Simulation summary

Task: estimate the r²SCAN+rVV10 result for orthorhombic BiTe₂Se (space group Cmcm, #63).
Answer: net magnetic moment 0.00 μB/atom

Q: What does PBE give for KI4 (space group P4/mcc)?
A: The net magnetic moment is 0.00 μB/atom.

Q: What does PBEsol give for orthorhombic ErSc₃O₆ (space group Ibca, #73) (remark: 4f moments left out)?
A: The net magnetic moment is 0.00 μB/atom.

Q: What does r²SCAN+rVV10 give for monoclinic Lu(SeO₃)F (space group P2₁/c, #14)?
A: The net magnetic moment is 0.00 μB/atom.

Task: estimate the r²SCAN result for tetragonal potassium tetrafluorocuprate(II) (space group I4/mmm, #139) (remark: the magnetic order is undecided).
Answer: net magnetic moment 0.14 μB/atom

Task: estimate the PBEsol result for rhombohedral Au₄HgTl₂ (space group R3̄m, #166).
Answer: net magnetic moment 0.00 μB/atom

Q: What does r²SCAN give for orthorhombic TiRhP (space group Pnma, #62)?
A: The net magnetic moment is 0.00 μB/atom.

Q: What does PBE give for cubic Ti₂TcPd (space group Fm3̄m, #225)?
A: The net magnetic moment is 0.00 μB/atom.

Task: estimate the r²SCAN+rVV10 result for monoclinic Rb₂AuNbS₄ (space group P2₁/m, #11).
Answer: net magnetic moment 0.00 μB/atom

Q: What does LDA give for ScCrC2 (space group P63/mmc)?
A: The net magnetic moment is 0.00 μB/atom.

Task: estimate the r²SCAN result for orthorhombic BaSrZr₂O₆ (space group Pmc2₁, #26).
Answer: net magnetic moment 0.00 μB/atom

Q: What does r²SCAN+rVV10 give for rhombohedral Ca₂ThP₂Br₂ (space group R3̄m, #166)?
A: The net magnetic moment is 0.00 μB/atom.

Task: estimate the r²SCAN result for cubic Y₃ScO₆ (space group Ia3̄, #206).
Answer: net magnetic moment 0.00 μB/atom

Q: What does r²SCAN+rVV10 give for tetragonal LaPtSi (space group I4₁md, #109)?
A: The net magnetic moment is 0.00 μB/atom.

Q: What does r²SCAN+rVV10 give for orthorhombic silicon(IV) sulfide?
A: The net magnetic moment is 0.00 μB/atom.

Q: What does r²SCAN give for NiSi8 (space group R3m)?
A: The net magnetic moment is 0.00 μB/atom.

Q: What does r²SCAN give for cubic PtGaSi (space group F4̄3m, #216)?
A: The net magnetic moment is 0.00 μB/atom.

Q: What does r²SCAN give for hexagonal Sc₃PtBe₃Si₂ (space group P6̄2m, #189)?
A: The net magnetic moment is 0.00 μB/atom.

Task: estimate the LDA result for trigonal technetium (space group P3̄m1, #164).
Answer: net magnetic moment 0.00 μB/atom

Q: What does r²SCAN give for hexagonal K₂NiP (space group P6̄m2, #187)?
A: The net magnetic moment is 0.00 μB/atom.

Task: estimate the HSE06 result for Al4C3 (space group Fd-3m).
Answer: net magnetic moment 0.00 μB/atom

Task: estimate the r²SCAN+rVV10 result for Tl4SiS4 (space group Cc).
Answer: net magnetic moment 0.00 μB/atom

Q: What does r²SCAN give for trigonal Li₂ThN₂ (space group P3̄m1, #164)?
A: The net magnetic moment is 0.00 μB/atom.

Task: estimate the r²SCAN result for rhombohedral PaBi (space group R3̄m, #166).
Answer: net magnetic moment 0.00 μB/atom